{"formula": "Si", "case": "O-Se pair (Oᵢ–Se_Si), charge 0, Cs symmetry, local vibrational mode: the 2nd highest of 2, mostly of atoms other than the defect's O", "xc": "PBEsol at r2SCAN's lattice", "harmonic vibrational frequency (64-site supercell, single k-point) [cm^-1]": 622}